Ti6Pb2O [P-3m1], (10-10) surface, 20.6 Å film by DFT (PBEsol) => vacuum work function 4.1 eV
Mg5Rh2Pt [Pbam] by MS-B86bl => density of states N(E) averaged over approximately EF ± 0.4 eV 0.396 states/eV per atom
PtCu3 [Pm-3m], Ru substituting for Pt, 1 in 8 by N12 => substitution energy 2.1 eV
Ta3Cr [P4/mmm], (110) surface, 4.5 Å film by PET-OMat-S (machine-learned potential) => surface energy σ 2.3 J/m^2
La2Co3Ir [R-3m] by hybrid DFT (HSE06) => density of states N(E) averaged over approximately EF ± 0.4 eV 0.556 states/eV per atom, frequency of the highest optical mode at Γ in the computed cell 228.0 cm^-1
MgSc4Al5 [P4/mmm], (110) surface, 8.9 Å film by MVS => density of states N(E) averaged over approximately EF ± 0.2 eV 0.575 states/eV per atom
Hf5NbFe4(110) surface [P4/mmm], 8.8 Å film by DFT (PBEsol) => surface energy σ 2.3 J/m^2
HfTaW2Si2 [Fmm2], Ti_W, 12.5% Ti by r2SCAN+SOC => density of states N(E) averaged over approximately EF ± 0.4 eV 0.584 states/eV per atom
Ta3Nb2W5(110) surface [P2/m], 4.7 Å film by DFT (PBEsol) => vacuum work function 4.1 eV
YNiSn [P31m], As substituting for Sn, 1 in 9 by DFT (r2SCAN) => substitution energy -0.4 eV
YMoN3(100) surface [Ama2], 7.4 Å film by DFT (PBEsol) => computed Eg^dir 1.982 eV
Zr7Te [Fm-3m], Br_Te, 1 in 4 by hybrid DFT (HSE06) => substitution energy 2.4 eV
CrIrNi, slab cut parallel to the (010) plane, about 8 Å thick (on the ordered crystal's own axes), with Mn for the outermost Cr by DFT (PBEsol) (remark: doubtful) => vacuum work function 5.2 eV
GdCd2 [P6/mmm] by DFT (PBEsol) => volume per atom 24 Å3/atom
In7Al [Fm-3m] by BLYP (remark: doubtful) => density of states N(E) averaged over approximately EF ± 0.4 eV 0.585 states/eV per atom
Po2Bi2S [R-3m] by r2SCAN+D3(BJ) => formation energy per atom -0.3 eV atom⁻¹
GaAlPSb [P2/m], neutral Ga_P, 32-atom cell by DFT (PBEsol) (remark: doubtful) => total magnetic moment per cell 0.311 μ_B, largest single-site spin moment (m_max) 0.028 μ_B
MgZnTe2, slab cut parallel to the (110) plane, about 11 Å thick by DFT (LDA) => computed Eg^dir 2.004 eV
NbIr [P4/mmm], Ag substituting for Ir, 1 in 16 by r2SCAN+rVV10 => substitution energy 1.6 eV
Hf3NbAl2C2 [P3m1] by MACE-MPA-0 (machine-learned potential) => second-order elastic constant C44 96.59 GPa, VRH Poisson's ratio 0.242, vL (polycrystal) 5.462 km/s, S-wave velocity of the polycrystalline material 3.187 km/s, Debye temperature from elastic constants 416.2 K
GeSi7 [C2/m], neutral Si_i, 48-atom cell, Ge-rich by DFT (LDA) (remark: doubtful: it includes the strain energy of another functional's geometry) => E_f 3.2 eV
Ti5CrSi2 [P-4m2] by DFT (r2SCAN) => formation energy per atom -0.4 eV atom⁻¹
MgCd2HgTe4(11-20) surface [R3m], 4.6 Å film by DFT (r2SCAN) => CBM depth below vacuum 3.3 eV
Mg3Hg2Se5(100) surface [I-4m2], 4.3 Å film by DFT (r2SCAN) => valence band maximum below the vacuum level 5.7 eV
IrRh(100) surface [Pmmn], 12.1 Å film by r2SCAN+SOC (remark: doubtful) => density of states N(E) averaged over approximately EF ± 0.2 eV 1.278 states/eV per atom
Cs3AlGa2Bi3H3 [R3] by SevenNet-l3i5 (machine-learned potential) => bulk elastic modulus 11 GPa
Au7Ag5(010) surface [C2/m], 13.0 Å film by DFT (LDA) (remark: doubtful: it includes the strain energy of another functional's geometry) => surface energy σ 1.7 J/m^2
La9In3O2 [P-3m1], neutral Va_O, 28-atom cell by hybrid DFT (HSE06) => density of states N(E) averaged over approximately EF ± 0.4 eV 0.774 states/eV per atom
PdNi4(100) surface [I4/mmm], 8.9 Å film by hybrid DFT (HSE06) (remark: doubtful: the cells may be in different spin or electronic states, so their differences needn't come from the stated change) => density of states N(E) averaged over approximately EF ± 0.2 eV 0.274 states/eV per atom, DOS spin polarization near EF -15.89 %, largest single-site spin moment (m_max) 1.247 μ_B
CoNi4Si10 [C2/m], neutral Co_Si (site 3 of 5), 45-atom cell, from the pure elements by DFT (PBEsol) => E_f 0.7 eV
Sr2MgGa2As4 [C2/m] by WC => density of states N(E) averaged over approximately EF ± 0.4 eV 0.154 states/eV per atom
TaRuAu [I4mm], Ga_Au, 1 in 9 by DFT (r2SCAN) => unit cell dimension a 3.320 angstrom, c lattice constant 8.826 angstrom, average distance from the dopant site to its 10 nearest neighbors 2.760 angstrom, relative change in volume per atom -0.726 %